Calculated properties

Compound  Symmetry  System  Functional  Result
rhombohedral CuRb2Cs3Sb2  R-3m  121Sb Mössbauer spectrum  r²SCAN+rVV10  Sb Mössbauer isomer shift with respect to InSb 1.00 mm/s; quadrupole coupling eQV_zz at the Sb site 0.27 mm/s; principal component of the electric field gradient at the antimony site -0.61 ×10²¹ V/m²; asymmetry parameter η of the Sb EFG tensor 0.00
tetragonal In2AuRh2  P4/mbm  -  r²SCAN  cell volume per atom 17.6 Å³/atom
triclinic CsCl2N2O6  P-1  -  r²SCAN  cesium 5p occupation number per atom 6.0; cesium 5p band centre (filled states only, Fermi level at zero) -6.17 eV; nitrogen 2p occupation number per atom 1.7; nitrogen 2p band centre (filled states only, Fermi level at zero) -7.97 eV; chlorine 3p occupation number per atom 4.8; chlorine 3p band centre (filled states only, Fermi level at zero) -2.73 eV
orthorhombic Ag10YCa  Pmmm  -  r²SCAN  ε_2^inter(0.5 eV) 67; ε_2^inter(0.75 eV) 41; ε_2^inter(1 eV) 27; ε_2^inter(1.25 eV) 19; ε_2^inter(1.5 eV) 13; ε_2^inter(2 eV) 6.1
tetragonal Ca4NTe2  I4/mmm  -  r²SCAN+rVV10  ε_2^inter(0.5 eV) 19; ε_2^inter(0.75 eV) 10; ε_2^inter(1 eV) 3.4; ε_2^inter(1.25 eV) 2.6; ε_2^inter(1.5 eV) 1.3; ε_2^inter(2 eV) 0.59
monoclinic InPd4Ni  C2/m  -  r²SCAN  elastic constant C11 253 GPa; elastic constant C12 142 GPa; elastic constant C13 102 GPa; elastic constant C22 229 GPa; elastic constant C23 121 GPa; elastic constant C33 265 GPa
orthorhombic GaCu2Ba2  Immm  -  r²SCAN  ω_p 3.28 eV; RMS Fermi velocity 3.78 ×10⁵ m/s; bulk resistivity × electron mean free path 18.5 ×10⁻¹⁶ Ω m²; lowest free-carrier plasma energy 2.62 eV; maximum Drude plasma frequency 3.98 eV; ρλ along the most favorable axis 13.8 ×10⁻¹⁶ Ω m²
orthorhombic Ru3WV4  Pmmm  -  r²SCAN  volume magnetization μ_0M 0.14 T; spin polarization at E_F 62 %
Ca4CoSn8  Pmm2  -  r²SCAN  ε_2^inter(0.5 eV) 99; ε_2^inter(0.75 eV) 74; ε_2^inter(1 eV) 49; ε_2^inter(1.25 eV) 42; ε_2^inter(1.5 eV) 27; ε_2^inter(2 eV) 14
monoclinic Sn2BiTl3Te6  C2/m  -  r²SCAN+rVV10  Te 5s contribution to N(E_F) in states per eV per Te atom 0.013; Te 5p contribution to N(E_F) in states per eV per Te atom 0.60
cubic InNaCs2H6  Fm-3m  -  r²SCAN  m*_DOS (electrons) 0.36 m0; effective DOS N_c (T = 300 K) 5.5e+18 cm^-3; energy distance from the lowest conduction band to the next 3.86 eV; effective mass of holes 1.1 m0; valence-band density-of-states effective mass 2.2 m0; valence band effective density of states N_v at 300 K 8e+19 cm^-3
trigonal BiBaLiCl6  P312  -  r²SCAN+rVV10  electron effective mass m* 1.00 m0